Computed values

## Ga3Al3PAs5 [P3m1], Sn substituting for As (site 5 of 5), 20% Sn
PBE results
theoretical gap between filled and empty levels: 0.000 eV

## trigonal ordered Sn0.5Ge0.25Si0.25 [No. 156], neutral Sn vacancy (next to 1 Ge and 3 Si), 32-atom supercell, elemental reference states
RPBE results
remark: doubtful: it includes the strain energy of another functional's geometry
defect formation energy: 1.53 eV

## orthorhombic Mo2C, (0 1 0)-oriented surface, film thickness 9.0 Å
PBEsol results
surface energy: 3.38 J/m²

## tetragonal CaBiS2F [No. 129], nanosheet, 1-layer
r2SCAN+D3(BJ) results
electron affinity: 4.04 eV

## orthorhombic VNbN2 [No. 36], (1 1 0)-oriented surface, film thickness 3.9 Å
PBEsol results
surface energy: 3.02 J/m²

## hexagonal BaPt5 [No. 191], Zn at the Pt position (6-fold site), 10% Zn doping
PBE results
lattice constant a: 5.622 Å
lattice constant c: 4.310 Å
mean distance from the doped site to its 6 nearest neighbours: 2.673 Å
change in volume per atom: -0.435 %

## CdMgCl4 [C2/m], sheet, 5 layers
r2SCAN+D3(BJ)-ATM results
ionization potential: 8.22 eV

## monoclinic TiPdSi2 [No. 11], (0 1 0)-oriented surface, film thickness 7.1 Å
PBEsol results
density of states within about 0.2 eV of the Fermi level: 0.637 states/eV per atom

## tetragonal SrCu2Sb2 [No. 129], (1 0 0)-oriented surface, film thickness 11.5 Å
PBE results
work function: 3.90 eV

## 3R-WS2 [R3m], sheet, 1 layer
PBE+D3(BJ) results
mean distance to the nearest neighbour: 2.411 Å
height between the outermost atoms: 3.155 Å
lattice constant a: 3.158 Å

## monoclinic Ga2AlPAs2 [No. 6]
PBEsol results
lattice constant a: 6.851 Å
lattice constant b: 3.957 Å
lattice constant c: 9.683 Å

## trigonal CuAl3 [No. 164]
PBEsol results
volume: 14.7 Å³ per atom

## orthorhombic ordered W0.5Mo0.5Si2 [No. 59], (0 1 0)-oriented surface, film thickness 3.9 Å
PBE results
work function: 4.49 eV

## LiZnN [F-43m], (110) surface, 5.2 Å film
PBE+D3(BJ) results
ionization potential: 4.04 eV

## BiSbTa2Se8, nanosheet
PBE results
remark: doubtful: it includes the strain energy of another functional's geometry
energy of formation: -0.40 eV per atom

## Ga3P2As [P3m1], (11-20) surface, 3.9 Å film
HSE06@PBE results
ionization potential: 5.86 eV